Relaxed structures from a DFT study of an O vacancy holding one H in amorphous Ga-Sn-Zn oxide (Ga:Sn:Zn = 1:2:4)

They can include metastable forms and reference structures, such as a clean host or a free molecule. Learned potentials proposed many of the starting structures, and made any amorphous part.

A periodic cell (Ga10HO94Sn20Zn40, charge +1), relaxed in r2SCAN:
165
Lattice="12.7073 0 0 0 12.7073 0 0 0 12.7073" pbc="T T T"
O 9.408 3.512 0.054
O 7.433 1.416 0.249
O 10.691 6.075 0.42
O 2.836 12.242 0.383
Sn 1.196 3.359 0.469
Ga 3.287 8.533 0.47
O 9.416 11.589 0.454
O 5.909 4.06 0.638
O 9.986 8.964 0.639
Zn 4.4 2.781 0.731
Sn 8.767 6.425 0.702
Zn 0.542 7.931 0.836
Sn 8.179 9.951 0.816
O 7.351 7.918 0.922
O 6.51 10.993 1.088
Zn 10.666 2.353 1.229
Sn 7.777 3.116 1.275
O 0.991 5.216 1.328
O 1.81 9.548 1.275
Ga 11.041 11.787 1.286
O 4.795 0.96 1.684
O 12.472 2.668 1.748
O 3.502 7.255 1.795
O 2.557 2.538 1.894
O 8.136 4.983 1.911
Zn 11.883 5.617 1.945
Sn 2.85 0.437 2.252
O 12.198 7.585 2.335
O 11.006 0.493 2.4
O 11.646 10.481 2.533
Zn 5.348 10.747 2.538
O 9.354 2.685 2.65
Zn 5.634 4.66 2.557
Zn 2.194 5.987 2.656
O 9.241 7.071 2.723
Sn 10.511 8.65 2.661
O 8.684 9.768 2.829
O 6.534 2.916 2.888
Ga 1.893 10.271 2.932
Ga 0.067 1.297 3.047
Zn 7.441 7.88 2.955
O 3.436 11.209 2.977
Zn 4.693 7.359 3.234
O 7.895 0.247 3.282
O 3.736 4.768 3.281
Sn 5.914 1.092 3.411
O 5.892 9.034 3.448
H 11.651 10.883 3.413
Zn 9.366 5.113 3.516
O 6.288 6.244 3.484
O 11.334 5.128 3.777
Sn 9.553 1.119 3.905
Sn 2.817 3.155 3.898
O 3.68 1.335 3.988
Zn 7.983 11.158 4.043
O 5.706 11.913 4.094
O 0.922 2.602 4.296
O 1.398 6.54 4.311
O 1.25 9.786 4.499
O 11.418 1.496 4.641
Zn 12.223 6.911 4.637
O 10.994 8.493 4.601
Zn 11.884 3.535 4.742
Zn 2.235 8.057 5.016
O 4.173 7.713 5.081
Zn 4.106 11.849 5.133
O 8.429 4.9 5.179
Ga 6.823 5.716 5.205
O 5.862 1.824 5.308
O 9.752 11.692 5.284
Sn 5.852 9.066 5.467
O 2.295 12.317 5.544
O 8.854 1.811 5.649
Zn 10.88 9.937 5.747
O 7.554 10.153 5.663
Zn 1.675 1.407 5.927
O 2.842 3.082 5.997
O 6.902 7.432 6.004
O 5.458 4.875 6.076
Zn 11.344 0.298 6.308
Zn 4.129 6.218 6.323
O 4.538 10.272 6.28
Zn 4.729 3.098 6.362
Sn 1.466 10.729 6.408
Zn 9.156 3.692 6.471
O 11.102 3.898 6.534
O 12.216 11.126 6.65
Sn 7.162 1.601 6.76
O 12.354 6.937 6.779
O 2.109 8.866 6.805
Sn 8.613 11.196 7.059
O 0.197 1.263 7.153
O 7.064 12.478 7.402
Ga 11.482 5.462 7.472
O 2.69 5.737 7.532
Zn 1.356 7.209 7.609
O 10.119 9.778 7.634
Zn 2.117 3.912 7.715
O 5.668 2.377 7.91
Zn 6.712 7.062 7.89
Zn 3.852 9.117 7.855
O 10.087 12.499 7.904
Zn 12.039 2.704 8.04
O 8.268 2.777 7.997
O 4.806 7.367 7.984
O 10.026 6.413 8.061
O 1.867 11.416 8.192
O 0.105 4.495 8.424
Zn 11.079 8.037 8.36
O 7.389 5.319 8.574
O 7.643 10.441 8.662
Zn 1.379 0.703 8.83
Sn 11.477 11.086 8.772
Ga 6.45 3.763 8.865
Zn 9.311 1.322 8.975
O 2.103 2.56 9.023
O 12.452 9.284 9.041
Zn 6.037 11.499 8.986
O 2.471 7.857 9.242
O 4.491 10.342 9.192
O 4.7 4.46 9.307
Sn 3.802 6.26 9.355
O 7.52 7.793 9.448
O 10.831 2.393 9.474
Sn 8.794 6.193 9.745
Ga 2.905 11.061 9.68
O 12.499 12.497 9.707
Sn 8.62 9.396 9.991
O 2.795 0.093 10.123
O 12.648 6.723 10.093
Ga 0.545 4.989 10.153
Zn 3.38 3.291 10.31
O 2.348 5.199 10.333
O 10.171 10.683 10.346
O 8.198 0.758 10.408
O 10.298 5.107 10.448
O 9.937 7.881 10.354
Sn 1.014 8.434 10.49
O 6.763 3.288 10.641
O 5.721 12.268 10.784
O 1.967 10.135 10.995
Sn 6.429 1.382 11.197
Sn 10.63 3.317 11.204
O 4.809 6.455 11.249
Zn 12.431 0.539 11.459
Zn 11.241 6.864 11.472
O 4.43 1.936 11.57
O 12.574 3.974 11.577
Zn 6.084 4.914 11.582
O 7.773 6.103 11.638
O 7.468 9.665 11.598
Ga 2.95 0.794 11.739
Zn 6.183 7.876 11.884
Zn 11.033 9.977 11.919
O 12.353 8.604 11.969
Zn 5.631 10.861 12.04
Zn 9.072 0.436 12.077
O 10.833 1.43 12.129
O 1.299 1.617 12.087
Zn 3.029 5.822 12.201
O 2.047 7.511 12.212
O 4.755 9.188 12.425
O 3.019 3.947 12.463
Zn 1.399 11.02 12.612
O 12.244 11.545 12.633

A periodic cell (Ga10HO94Sn20Zn40, charge +1), relaxed in HSE06:
165
Lattice="12.7073 0 0 0 12.7073 0 0 0 12.7073" pbc="T T T"
O 9.399 3.502 0.038
O 7.42 1.436 0.245
O 10.674 6.09 0.419
O 2.816 12.269 0.396
Sn 1.194 3.351 0.469
Ga 3.288 8.526 0.479
O 9.413 11.598 0.455
O 5.915 4.058 0.646
O 10.001 8.992 0.646
Zn 4.399 2.781 0.723
Sn 8.761 6.415 0.697
Zn 0.541 7.977 0.836
Sn 8.197 9.953 0.812
O 7.376 7.92 0.911
O 6.527 10.971 1.091
Zn 10.671 2.346 1.215
Sn 7.777 3.124 1.269
O 0.992 5.189 1.342
O 1.821 9.562 1.285
Ga 11.036 11.784 1.287
O 4.802 0.962 1.702
O 12.478 2.648 1.734
O 3.497 7.271 1.819
O 2.552 2.522 1.888
O 8.148 4.981 1.904
Zn 11.889 5.63 1.938
Sn 2.866 0.44 2.259
O 12.189 7.594 2.318
O 11.008 0.487 2.401
O 11.628 10.481 2.534
O 9.348 2.672 2.617
Zn 5.635 4.644 2.575
Zn 5.371 10.753 2.553
Zn 2.195 5.981 2.663
O 9.243 7.078 2.709
Sn 10.511 8.648 2.653
O 8.694 9.762 2.82
O 6.546 2.9 2.876
Zn 7.443 7.885 2.937
Ga 1.9 10.3 2.934
Ga 0.07 1.286 3.035
O 3.444 11.222 2.965
Zn 4.702 7.365 3.248
O 7.91 0.238 3.306
O 3.724 4.735 3.278
Sn 5.93 1.086 3.409
H 11.644 10.883 3.408
Zn 9.367 5.159 3.527
O 6.292 6.242 3.482
O 5.905 9.035 3.462
O 11.334 5.13 3.771
Sn 9.551 1.147 3.886
Sn 2.805 3.134 3.887
O 3.675 1.338 3.985
Zn 8.043 11.146 4.066
O 5.706 11.926 4.096
O 0.917 2.595 4.284
O 1.401 6.569 4.309
O 1.272 9.811 4.501
O 11.406 1.489 4.629
Zn 12.225 6.913 4.638
O 10.999 8.498 4.584
Zn 11.884 3.534 4.738
Zn 2.25 8.082 5.012
O 4.184 7.722 5.091
Zn 4.117 11.842 5.148
O 8.427 4.915 5.182
Ga 6.824 5.729 5.205
O 5.877 1.819 5.294
O 9.751 11.661 5.318
Sn 5.869 9.066 5.467
O 8.844 1.816 5.624
O 2.304 12.307 5.563
O 7.555 10.153 5.682
Zn 10.867 9.924 5.756
Zn 1.67 1.402 5.921
O 2.843 3.08 5.977
O 6.891 7.435 6.016
O 5.46 4.884 6.062
Zn 11.337 0.282 6.306
Zn 4.739 3.1 6.329
Zn 4.137 6.226 6.335
O 4.565 10.259 6.282
Sn 1.462 10.733 6.416
Zn 9.16 3.688 6.458
O 11.106 3.904 6.532
Sn 7.167 1.596 6.747
O 12.221 11.11 6.662
O 12.349 6.932 6.789
O 2.108 8.882 6.809
O 0.186 1.265 7.143
Sn 8.617 11.191 7.075
O 7.089 12.486 7.403
Ga 11.483 5.459 7.478
O 2.688 5.741 7.534
Zn 1.356 7.217 7.609
O 10.118 9.773 7.644
Zn 2.121 3.911 7.702
O 5.677 2.385 7.879
Zn 6.703 7.049 7.905
Zn 3.861 9.117 7.854
O 10.085 12.484 7.913
Zn 12.033 2.703 8.046
O 8.265 2.764 7.973
O 4.8 7.36 8.006
O 10.029 6.397 8.078
O 1.874 11.416 8.189
O 0.099 4.494 8.432
Zn 11.072 8.033 8.374
O 7.385 5.313 8.604
O 7.654 10.449 8.677
Zn 1.373 0.691 8.827
Sn 11.472 11.074 8.77
Ga 6.433 3.759 8.858
Zn 9.302 1.322 8.979
O 2.103 2.551 9.004
Zn 6.038 11.498 8.998
O 12.451 9.285 9.053
O 4.48 10.353 9.188
O 4.684 4.461 9.285
O 2.462 7.843 9.253
Sn 3.789 6.252 9.354
O 7.538 7.795 9.441
O 10.813 2.411 9.479
Sn 8.794 6.195 9.748
Ga 2.896 11.06 9.682
O 12.483 12.485 9.699
Sn 8.621 9.393 9.994
O 2.776 0.083 10.141
O 12.654 6.721 10.107
Ga 0.54 4.987 10.156
Zn 3.375 3.283 10.292
O 2.342 5.192 10.327
O 9.929 7.882 10.349
O 10.172 10.666 10.334
O 8.184 0.773 10.416
O 10.278 5.11 10.465
Sn 1.014 8.431 10.491
O 6.723 3.272 10.628
O 5.727 12.272 10.797
O 1.963 10.127 10.992
Sn 6.422 1.38 11.204
Sn 10.63 3.326 11.204
O 4.8 6.441 11.238
Zn 12.419 0.537 11.453
Zn 11.234 6.873 11.469
O 4.423 1.926 11.573
O 12.565 3.975 11.579
Zn 6.089 4.909 11.584
O 7.772 6.105 11.639
O 7.486 9.662 11.601
Ga 2.935 0.802 11.743
Zn 6.177 7.873 11.89
Zn 11.045 9.988 11.913
O 12.357 8.608 11.957
Zn 5.648 10.852 12.049
Zn 9.062 0.451 12.082
O 10.826 1.441 12.115
O 1.289 1.63 12.073
Zn 3.019 5.816 12.185
O 2.048 7.516 12.22
O 4.753 9.179 12.432
O 3.003 3.941 12.463
Zn 1.405 11.02 12.61
O 12.242 11.549 12.639
